| formula | symmetry | case | method | remark | result |
|---|---|---|---|---|---|
| Zr2Sn | No. 140 | neutral missing Zr atom, in the zirconium-rich limit, using a cell of 24 atoms | HSE06 | doubtful: it includes the strain energy of another functional's geometry | ΔE_f 3.61 eV |
| In2Al3As4Sb | No. 119 | neutral interstitial Li atom, periodic cell with 30 atoms | r2SCAN | - | maximum atomic displacement in the host lattice 0.129 angstrom |
| Zr2TaNb2VN2 | No. 107 | - | r2SCAN | - | D(E) averaged from about 0.4 eV below to about 0.4 eV above E_F 0.720 states/eV per atom; alloy formation enthalpy from the P4mm parent compounds ZrTaNbN and ZrNbVN 14.96 meV per atom |
| BeZnTe2 | No. 156 | - | r2SCAN | - | atomic volume 25.6 Å³/atom |